Q: What does HSE give for O<sub>C</sub> (site 1 of 2) in Nb<sub>4</sub>AlC<sub>3</sub> MAX phase (16.7% O doping)?
A: The density of states within about 0.4 eV of the Fermi level is 0.291 states/eV per atom.

Q: What does MACE-MPA-0 (machine-learned potential) give for Ni<sub>6</sub>Co<sub>3</sub>Cu<sub>2</sub>Al in Immm, #71?
A: The formation energy is -0.07 eV per atom.

Task: estimate the PBEsol+DMFT result for Zr<sub>4</sub>MoIr<sub>3</sub> in I4/mmm, #139.
Answer: largest lasting moment of a d shell in the paramagnet 0.052 μB and largest instantaneous moment of a d shell 1.659 μB

Q: What does rev-vdW-DF2 give for Pb<sub>Ca</sub> in BaCaS<sub>2</sub> in P6<sub>3</sub>/mmc, #194 (1-in-8 replacement) (remark: doubtful: it includes the strain energy of another functional's geometry)?
A: The substitution energy is 3.34 eV.

Task: estimate the optPBE-vdW result for the NpCuPO(100) surface in P4/nmm, #129 (5.6 Å thin film).
Answer: density of states within about 0.2 eV of the Fermi level 1.409 states/eV per atom, spin polarisation near the Fermi level 84.01 % and largest spin moment on one atom 3.359 μB

Q: What does r²SCAN give for a bismuth atom occupying an aluminum lattice site in AlN (1 in 36)?
A: The substitution energy is 7.71 eV.

Q: What does GGA-PBEsol give for the (110) surface of Y5ScCu4 in P4/mmm (9.7 Å film)?
A: The surface energy is 1.16 J/m².

Task: estimate the r²SCAN result for Cr<sub>Mn</sub> in Heusler Co<sub>2</sub>MnGa in Fm-3m, #225 (1-in-8 replacement).
Answer: density of states within about 0.4 eV of the Fermi level 0.805 states/eV per atom, spin polarisation near the Fermi level 12.93 %, net spin moment of the cell 34.06 μB and largest spin moment on one atom 3.072 μB

Q: What does r²SCAN give for Pb<sub>Tl</sub> in TlCl in Fm-3m, #225 (1-in-16 replacement)?
A: The lattice constant a is 6.417 Å, the mean distance from the doped site to its 6 nearest neighbours is 2.967 Å and the change in volume per atom is -0.630 %.

Q: What does r2SCAN+rVV10 give for neutral Sn<sub>Se</sub> (site 4 of 4) in Sn<sub>3</sub>PtS<sub>4</sub>Se<sub>4</sub> in P3m1, #156 (48-atom supercell, referenced to the pure elements) (remark: doubtful: it includes the strain energy of another functional's geometry)?
A: The formation energy is 1.50 eV.

Q: What does r²SCAN give for Co<sub>6</sub>Pd in R-3m, #166?
A: The density of states within about 0.4 eV of the Fermi level is 0.808 states/eV per atom, the spin polarisation near the Fermi level is -67.22 % and the largest spin moment on one atom is 1.928 μB.

Q: What does r2SCAN+D3(BJ)+SOC give for W substituting for Nb (site 2 of 2) in NbS3-I in P-1 (1 in 8) (remark: doubtful: it includes the strain energy of another functional's geometry)?
A: The substitution energy is 2.58 eV.